First-principles data

a-HfO2 (6.7 OH/nm²), reaction O-H* + LaCp3 → O-La(C5H5)2* + CpH (LaCp3 = tris(cyclopentadienyl)lanthanum), 1.19 nm² cell, gas at 10 Pa by transition-state theory on HSE06-D3(BJ)//r2SCAN+rVV10 (remark: r2SCAN+rVV10 missed its lab check on sticking probabilities; one patch of a glass that a learned potential made) => lg(r_net / s⁻¹) per site, competing pathways excluded, T = 150 °C 4.1, lg(r_net / s⁻¹) per site, competing pathways excluded, T = 250 °C 4.1, lg(r_net / s⁻¹) per site, competing pathways excluded, T = 350 °C 4.1, lg(r_net / s⁻¹) per site, competing pathways excluded, T = 450 °C 4.0
a-SiO2 (4.1 OH/nm²), reaction O-H* + Ru(EtCp)2 → O-Ru(EtCp)* + EtCpH (Ru(EtCp)2 = bis(ethylcyclopentadienyl)ruthenium) at a full inhibitor layer of trimethoxy(propyl)silane (bound by Si(nPr)(OMe)3 + H* → SiC5H13O2* + CH4O; 2.8 per nm²), less one molecule per cell,, 1.45 nm² cell, gas at 10 Pa by transition-state theory on rev-vdW-DF2//r2SCAN+rVV10 (remark: not checked against measurements; one patch of a glass that a learned potential made; the slab has a lower form; with estimated vibrations) => lg(r_net / s⁻¹) per site, competing pathways excluded, T = 150 °C -23.5
clean Cu(111), reaction Ru(PhEt)(Et-chd) → Ru(PhEt)* + Et-chd* (Ru(PhEt)(Et-chd) = (1-ethyl-1,4-cyclohexadiene)(ethylbenzene)ruthenium) at a full inhibitor layer of 3-hexyne (bound by hexyne → C6H9* + ½ H2; 2.7 per nm²), 1.48 nm² cell, gas at 10 Pa by transition-state theory on rev-vdW-DF2//r2SCAN+rVV10 (remark: not checked against measurements; a surface atom is drawn up, over an unknown barrier; from a constrained structure, not a true saddle; the final products' energy is unknown; with estimated vibrations) => lg(r_net / s⁻¹) per site, competing pathways excluded, T = 150 °C -37.2, lg(r_net / s⁻¹) per site, competing pathways excluded, T = 250 °C -30.0, lg(r_net / s⁻¹) per site, competing pathways excluded, T = 350 °C -25.0
AlN(0001), with NH2 on three in four of the top Al atoms and NH3 on the rest, carrying the product of Mo(PhEt)2 → Mo(PhEt)* + PhEt, reaction Mo(PhEt)* + H2 → MoH(PhEt·H)*, 1.00 nm² cell, gas at 10 Pa by transition-state theory on HSE06-D3(BJ)//r2SCAN+rVV10 (remark: not checked against measurements; a higher saddle may lie on the way; a lower path may exist; its electronic state is in doubt; the adsorbed and transition states count from slightly different forms of the surface; the path runs on past a lower product; the polar slab has an unscreened field; the precursor's own reaction is doubtful; the product can fall back, so it assumes a further step that takes 1 s; the reference surface relaxed to a lower form; with estimated vibrations) => lg(r_net / s⁻¹) per site, competing pathways excluded, T = 150 °C -17.4, lg(r_net / s⁻¹) per site, competing pathways excluded, T = 250 °C -16.0, lg(r_net / s⁻¹) per site, competing pathways excluded, T = 350 °C -15.1, lg(r_net / s⁻¹) per site, competing pathways excluded, T = 450 °C -14.4
clean W(110), reaction Mo(PhEt)2 → C16H19Mo* + H* (by C-H scission; Mo(PhEt)2 = bis(ethylbenzene)molybdenum) at a full inhibitor layer of aniline (bound by aniline → C6H6N* + ½ H2; 2.7 per nm²), less one molecule per cell,, 1.48 nm² cell, gas at 10 Pa by transition-state theory on optB88-vdW//r2SCAN+rVV10 (remark: not checked against measurements; a structure isn't fully relaxed; assumes that the H is carried off; crowded by its periodic images; with estimated vibrations) => lg(r_net / s⁻¹) per site, competing pathways excluded, T = 150 °C 4.2, lg(r_net / s⁻¹) per site, competing pathways excluded, T = 250 °C 4.1, lg(r_net / s⁻¹) per site, competing pathways excluded, T = 350 °C 3.9
clean (100)-oriented TiN surface, reaction C5H9O2* → C4H9* + CO2 at a full inhibitor layer of pivalic acid (bound by tBuCOOH → C5H9O2* + ½ H2; 3.9 per nm²), 1.78 nm² cell by transition-state theory on optB88-vdW//r2SCAN+rVV10 (remark: r2SCAN+rVV10 missed its lab check on layers' densities and losses; faster ways of decomposing weren't searched; from a constrained structure, not a true saddle; its electronic state is in doubt; the loss may only thin the layer; the path was followed in a higher electronic state; the saddle may be that of another motion; with estimated vibrations) => lg(r_net / s⁻¹) per site, competing pathways excluded, T = 150 °C -24.2, lg(r_net / s⁻¹) per site, competing pathways excluded, T = 250 °C -17.0, lg(r_net / s⁻¹) per site, competing pathways excluded, T = 350 °C -12.2, lg(r_net / s⁻¹) per site, competing pathways excluded, T = 450 °C -8.6
OH-terminated a-WO3 (4.1 OH/nm²) as a model for tungsten native oxide, reaction O-[C5H13O2Si]* + MoO2Cl2 → O-MoOCl2(O[C5H13O2Si])* at a full inhibitor layer of trimethoxy(propyl)silane (bound by Si(nPr)(OMe)3 + H* → SiC5H13O2* + CH4O; 2.0 per nm²), less one molecule per cell,, 1.46 nm² cell, gas at 10 Pa by transition-state theory on r2SCAN+rVV10 (remark: not checked against measurements; from a constrained structure, not a true saddle; one patch of a glass that a learned potential made; the product can fall back, so it assumes a further step that takes 1 s; with estimated vibrations) => lg(r_net / s⁻¹) per site, competing pathways excluded, T = 250 °C -12.4, lg(r_net / s⁻¹) per site, competing pathways excluded, T = 400 °C -12.7, lg(r_net / s⁻¹) per site, competing pathways excluded, T = 550 °C -12.9
clean Mo(110), reaction C8H17S* → C8H17* + S* at a full inhibitor layer of 1-octanethiol (bound by OctSH → C8H17S* + ½ H2; 5.9 per nm²), 1.54 nm² cell by transition-state theory on r2SCAN+rVV10 (remark: this method missed its lab check on layers' densities and losses; the product can fall back, so it assumes a further step that takes 1 s; the products may lie far above their lowest places; with estimated vibrations) => lg(r_net / s⁻¹) per site, competing pathways excluded, T = 150 °C -2.1, lg(r_net / s⁻¹) per site, competing pathways excluded, T = 250 °C -1.7, lg(r_net / s⁻¹) per site, competing pathways excluded, T = 350 °C -1.4, lg(r_net / s⁻¹) per site, competing pathways excluded, T = 450 °C -1.3
disordered RuO2 layer on Ru(0001), with 3.8 OH per nm² (a model of ruthenium's native oxide), carrying the product of O-H* + MoOF4 → O-MoOF3* + HF, reaction MoOF3* + H2 → MoHOF2* + HF, 1.57 nm² cell, gas at 10 Pa by transition-state theory on rev-vdW-DF2//r2SCAN+rVV10 (remark: not checked against measurements; its electronic state is in doubt; one patch of a glass that a learned potential made) => lg(r_net / s⁻¹) per site, competing pathways excluded, T = 150 °C -15.2, lg(r_net / s⁻¹) per site, competing pathways excluded, T = 250 °C -11.8, lg(r_net / s⁻¹) per site, competing pathways excluded, T = 350 °C -9.6, lg(r_net / s⁻¹) per site, competing pathways excluded, T = 450 °C -7.9
clean Ru(0001), reaction HfCp(NMe2)3 → C11H22HfN3* + H* (by C-H scission; HfCp(NMe2)3 = (cyclopentadienyl)tris(dimethylamido)hafnium) at a full inhibitor layer of butyltrihydroxysilane (bound by Si(nBu)(OH)3 → SiC4H11O3* + ½ H2; 5.1 per nm²), 1.57 nm² cell, gas at 10 Pa by transition-state theory on rev-vdW-DF2//r2SCAN+rVV10 (remark: not checked against measurements; from a constrained structure, not a true saddle; the final products' energy is unknown; with estimated vibrations) => lg(r_net / s⁻¹) per site, competing pathways excluded, T = 150 °C -81.4, lg(r_net / s⁻¹) per site, competing pathways excluded, T = 250 °C -67.2, lg(r_net / s⁻¹) per site, competing pathways excluded, T = 350 °C -57.5
Si(100)-(2×1), with one H on each dimer atom, carrying the product of Si-H* + Ru(dmpd)2 → Si-Ru(dmpd)* + Hdmpd (with further changes of bonds), reaction RuH(dmpd)* + H2 → RuH2* + Hdmpd, 1.18 nm² cell, gas at 10 Pa by transition-state theory on r2SCAN+rVV10 (remark: not checked against measurements; a higher saddle may lie on the way; includes a rearrangement of the surface; other bonds change too; the precursor's own reaction is doubtful; the product can fall back, so it assumes a further step that takes 1 s) => lg(r_net / s⁻¹) per site, competing pathways excluded, T = 150 °C -11.4, lg(r_net / s⁻¹) per site, competing pathways excluded, T = 250 °C -7.8, lg(r_net / s⁻¹) per site, competing pathways excluded, T = 350 °C -5.1, lg(r_net / s⁻¹) per site, competing pathways excluded, T = 450 °C -3.3
OH-terminated a-MoO3 (4.1 OH/nm²) as a model for molybdenum native oxide, reaction O-H* + Ru(EtCp)2 → O-Ru(EtCp)* + EtCpH (Ru(EtCp)2 = bis(ethylcyclopentadienyl)ruthenium) at a full inhibitor layer of 3-hexyne (bound by hexyne + H* → C6H11*; 2.7 per nm²), less one molecule per cell,, 1.46 nm² cell, gas at 10 Pa by transition-state theory on rev-vdW-DF2//r2SCAN+rVV10 (remark: not checked against measurements; an unconfirmed saddle; one patch of a glass that a learned potential made; the separated products may be too high; with estimated vibrations) => lg(r_net / s⁻¹) per site, competing pathways excluded, T = 150 °C -18.0, lg(r_net / s⁻¹) per site, competing pathways excluded, T = 250 °C -14.8, lg(r_net / s⁻¹) per site, competing pathways excluded, T = 350 °C -12.6